DFT results

When Sr5Ir2Zn5 [C2/m] is calculated with r²SCAN, the C_abs/V of a small sphere in water (400–700 nm) is 23 μm²/μm³ and the C_abs/V of a small sphere in water (700–1350 nm) is 8.8 μm²/μm³.
We ran r²SCAN on ScRuIn5 [P4/mmm] and found that its C_abs/V of a small sphere in water (400–700 nm) is 12 μm²/μm³ and its C_abs/V of a small sphere in water (700–1350 nm) is 5.9 μm²/μm³.
We ran r²SCAN on YScSe2 [R3m] and found that its C_abs/V of a small sphere in water (400–700 nm) is 34 μm²/μm³ and its C_abs/V of a small sphere in water (700–1350 nm) is 6.4 μm²/μm³.
When YRu2 [P63/mmc] is calculated with r²SCAN, the C_abs/V of a small sphere in water (400–700 nm) is 11 μm²/μm³ and the C_abs/V of a small sphere in water (700–1350 nm) is 3.2 μm²/μm³.
When V3Ni [Pm-3n] is calculated with r²SCAN, the C_abs/V of a small sphere in water (400–700 nm) is 11 μm²/μm³ and the C_abs/V of a small sphere in water (700–1350 nm) is 2.6 μm²/μm³.
We ran r²SCAN on Ca₂In₅Sn [Pbam, No. 55] and found that its C_abs/V of a small sphere in water (400–700 nm) is 10 μm²/μm³ and its C_abs/V of a small sphere in water (700–1350 nm) is 1.9 μm²/μm³.
When Mn₂Co [I4/mmm, No. 139] is calculated with r²SCAN, the C_abs/V of a small sphere in water (400–700 nm) is 9.9 μm²/μm³ and the C_abs/V of a small sphere in water (700–1350 nm) is 4.1 μm²/μm³.
When LaPt2Ge [Pnma] is calculated with r²SCAN, the C_abs/V of a small sphere in water (400–700 nm) is 13 μm²/μm³ and the C_abs/V of a small sphere in water (700–1350 nm) is 4.1 μm²/μm³.
When HfNbMnCo [F4̄3m, No. 216] is calculated with r²SCAN, the C_abs/V of a small sphere in water (400–700 nm) is 8.8 μm²/μm³ and the C_abs/V of a small sphere in water (700–1350 nm) is 3.9 μm²/μm³.
We ran r²SCAN on Pd7Sn [Fm-3m] and found that its C_abs/V of a small sphere in water (400–700 nm) is 18 μm²/μm³ and its C_abs/V of a small sphere in water (700–1350 nm) is 3.8 μm²/μm³.
When MoSb2Se [P21/c] is calculated with r²SCAN, the C_abs/V of a small sphere in water (400–700 nm) is 7.9 μm²/μm³ and the C_abs/V of a small sphere in water (700–1350 nm) is 2.1 μm²/μm³.
When MnPdGe [P6̄2m, No. 189] is calculated with r²SCAN, the C_abs/V of a small sphere in water (400–700 nm) is 16 μm²/μm³ and the C_abs/V of a small sphere in water (700–1350 nm) is 5.6 μm²/μm³.
We ran r²SCAN on CaLa₄Al₅ [P4/mmm, No. 123] and found that its C_abs/V of a small sphere in water (400–700 nm) is 13 μm²/μm³ and its C_abs/V of a small sphere in water (700–1350 nm) is 3.7 μm²/μm³.
When CaGe [Cmcm, No. 63] is calculated with r²SCAN, the C_abs/V of a small sphere in water (400–700 nm) is 9.0 μm²/μm³ and the C_abs/V of a small sphere in water (700–1350 nm) is 6.4 μm²/μm³.
When Sc₆Mg₅Ag [Cmmm, No. 65] is calculated with r²SCAN, the C_abs/V of a small sphere in water (400–700 nm) is 26 μm²/μm³ and the C_abs/V of a small sphere in water (700–1350 nm) is 7.0 μm²/μm³.
When Dy₂ReB₆ [Pbam, No. 55] is calculated with r²SCAN, the C_abs/V of a small sphere in water (400–700 nm) is 10 μm²/μm³ and the C_abs/V of a small sphere in water (700–1350 nm) is 5.8 μm²/μm³.
We ran r²SCAN on Sr₂Ca₅Sn₃N₂ [Cmmm, No. 65] and found that its C_abs/V of a small sphere in water (400–700 nm) is 13 μm²/μm³ and its C_abs/V of a small sphere in water (700–1350 nm) is 4.6 μm²/μm³.
We ran r²SCAN on YZnAl2 [Cmcm] and found that its C_abs/V of a small sphere in water (400–700 nm) is 11 μm²/μm³ and its C_abs/V of a small sphere in water (700–1350 nm) is 5.1 μm²/μm³.
We ran r²SCAN on RhPt2Cu [Cmmm] and found that its C_abs/V of a small sphere in water (400–700 nm) is 12 μm²/μm³ and its C_abs/V of a small sphere in water (700–1350 nm) is 2.1 μm²/μm³.
We ran r²SCAN on LaNi₂Au₃ [P6/mmm, No. 191] and found that its C_abs/V of a small sphere in water (400–700 nm) is 18 μm²/μm³ and its C_abs/V of a small sphere in water (700–1350 nm) is 4.3 μm²/μm³.
When Bi₂Co₂O₇ [Fd3̄m, No. 227] is calculated with r2SCAN+U, the C_abs/V of a small sphere in water (400–700 nm) is 14 μm²/μm³ and the C_abs/V of a small sphere in water (700–1350 nm) is 4.5 μm²/μm³.
When La₄Mg₃Ir₂ [P2/m, No. 10] is calculated with r²SCAN, the C_abs/V of a small sphere in water (400–700 nm) is 21 μm²/μm³ and the C_abs/V of a small sphere in water (700–1350 nm) is 6.2 μm²/μm³.
We ran r2SCAN+rVV10 on PdN2Se [Cmcm] and found that its C_abs/V of a small sphere in water (400–700 nm) is 21 μm²/μm³ and its C_abs/V of a small sphere in water (700–1350 nm) is 8.0 μm²/μm³.
When WPd6Cu5 [Cmmm] is calculated with r²SCAN, the C_abs/V of a small sphere in water (400–700 nm) is 11 μm²/μm³ and the C_abs/V of a small sphere in water (700–1350 nm) is 2.9 μm²/μm³.